Simulation summary

formula & symmetry & system & theory & remark & result \\
\hline
gas-phase reaction SnCl3(OMe) → SnCl3 + OMe & - & - & ωB97M(2)//PBE0-D3(BJ) & not checked against measurements & BDE at 298 K 308.8 kJ mol⁻¹ \\
rock salt magnesium oxide & - & vacant O lattice site, neutral, 1e20 defects/cm³ & HSE06 (partly with r2SCAN force constants) + T-matrix and Boltzmann transport & the same calculation in r2SCAN missed its lab check; the change in the bonds probably reaches beyond the atoms calculated; a lower structure may have been missed; this charge state may not be the stable one & mean defect scattering rate of 2 THz phonons 0.23 ns⁻¹; mean defect scattering rate of 3 THz phonons 1.1 ns⁻¹; mean defect scattering rate of 4 THz phonons 3.0 ns⁻¹; mean defect scattering rate of 6 THz phonons 16 ns⁻¹; mean defect scattering rate of 8 THz phonons 49 ns⁻¹; mean defect scattering rate of 12 THz phonons 54 ns⁻¹ \\
gaseous AlHF2 & - & - & ωB97X-D3(BJ) & - & total dipole moment 1.37 D \\
vacuum-separated HfO2 (100) slab containing 6 cation layers and constructed from the monoclinic structure (space group P21/c) & - & with 2 H2O taken up on each face per 27 Å² cell & LDA on r2SCAN+rVV10 geometries & not checked against measurements; sensitive to the arrangement of H & vacuum-level difference ΔE_vac between the two sides (absolute value) 0.00 eV \\
Sb on the Si site at the (114)[1-10] symmetric tilt grain boundary in C11b WSi2 & - & one solute atom per 0.82 nm² & PBEsol & not checked against measurements; the fracture surfaces are metastable & Rice-Wang ΔW_sep per solute, most favorable free-surface site on either side of the fracture (< 0 embrittling) -2.58 eV \\
WC & P-6m2 & Ru migration by the vacancy mechanism, on C's site, paired with a vacancy of C & RPBE on r2SCAN geometries & not checked against measurements; the host rearranges differently round the pair and the lone vacancy & solute–vacancy binding energy (positive = attractive) 1.24 eV \\
Hf(NH3)Br4* → Hf(NH3)Br3* + Br* on Hf/N-terminated HfN(100) & - & - & r2SCAN+rVV10//rev-vdW-DF2 & the same calculation in rev-vdW-DF2 missed its lab check; the program warned about an electronic state & activation energy from the adsorbed reactant 0.74 eV \\
the gas-phase dissociation SiBr⁻ → Si⁻ + Br & - & - & ωB97M-V//ωB97X-D3(BJ) & not checked against measurements & ΔE of dissociation at 0 K 3.69 eV \\
orthorhombic titanium disilicide (TiSi2) & Fddd & bound O–vacancy pair, with the vacancy on the Ti site,, O next to 2 Si, including the vacancy's formation, O taken from H2O with release of H2, removed Ti referred to the pure element & r2SCAN+rVV10 on rescaled r2SCAN geometries & not checked against measurements & heat of solution without zero-point correction 3.99 eV; energy of solution corrected for zero-point vibrations using r2SCAN frequencies 3.76 eV \\
hydroxylated (001) face of anatase-phase TiO2 bearing 4.7 terminal OH groups per square nanometer & - & surface O atom (bonded to H and Ti; accepting an H bond from O, donating an H bond to O; 0.1 Å below the surface's top heavy atom; O-Ti 1.77 Å; one of 3 alike) & PBEsol ΔSCF on r2SCAN+rVV10 geometries & the real surface's full reconstruction is left out & oxygen 1s ionisation energy referred to the vacuum level and calibrated against one measured line 536.18 eV; XPS chemical shift of O 1s from the substrate component 0.49 eV \\
gaseous SiN & - & name: silicon mononitride & ωB97M-V//ωB97X-D3(BJ) & not checked against measurements & ionization energy without geometry relaxation 10.12 eV; electron affinity (vertical) 2.83 eV; VDE (anion) 2.85 eV \\
bare TiN(100) versus amorphous SiO2 with 4.1 OH per nm² & - & initial uptake of (2,4-dimethylpentadienyl)(ethylcyclopentadienyl)ruthenium after the inhibitor acetylacetone (enol) (100 Pa; a layer with a one-molecule gap in each cell wherever it stays), precursor at 10 Pa & transition-state theory on r2SCAN+rVV10 (no better than guessing on published processes) & this method missed its lab check on sticking probabilities; first steps on ideal surfaces, not a film's selectivity; one patch of a glass that a learned potential made; the slab has a lower form; this approach missed its lab check on selectivity; uptake on SiO2 is rough; uptake on TiN(100) may be too low & log10 of the uptake rate ratio, TiN(100) versus SiO2, 250 °C -41.0; log10 of the uptake rate ratio, TiN(100) versus SiO2, 350 °C -35.5 \\
a single Mo adatom on Ta(110) with Sb in a quarter of its top layer & - & - & r2SCAN+rVV10 & this method missed its lab check on metal adatoms; the adatom is metastable, as it's lower once it enters or rearranges the surface; the adatom is partly embedded, or the surface buckles under it; the added element's arrangement is assumed & adsorption energy relative to the free atom (negative = bound) -4.304 eV \\
porous organosilicate glass (SiCOH) with a CH3:Si ratio of 2:3 (Si27C18O45H54 model) & - & reaction Si-O + HBr → Si-Br + H-O of one molecule with one Si-O bond, at one 1.63 Å bond picked for a low product, with the attacked Si bonded to 3 O and 1 C, and the leaving O to 2 Si at an angle of 151° to the bond & r2SCAN+rVV10 & the glass is a bond-switching model & zero-point contribution to the precursor-state energy (referenced to the gas-phase molecule and pristine glass) 0.05 eV; zero-point vibrational energy correction to the reaction energy (isolated molecule and bare glass as reactants) 0.13 eV \\
alpha-quartz silica & P3_221 & oxygen–silicon divacancy, net spin 0 μB at charge 0 and 1 μB at charge -1, in a metastable form at charge -1 & r2SCAN & a lower electronic state was found; such energies were too low in their lab check & vertical photoionisation energy for electron release from charge state -1 6.36 eV; vertical emission energy for radiative hole capture at charge state -1 0.25 eV \\
breakdown of CH2C already adsorbed on ruthenium (10-15) into CH2* and adsorbed C & - & - & harmonic transition-state theory on rev-vdW-DF2 & this method missed its lab check on barriers & log10 k_f(200 °C) in s⁻¹ 0.0; log10 k_f(300 °C) in s⁻¹ 2.3; log10 k_f(400 °C) in s⁻¹ 3.9; log10 k_b (s⁻¹ per site, unit coverages) at 300 °C 3.7 \\